1. BaThN₂ in P6₃/mmc: PBEsol volume 19.1 Å³ per atom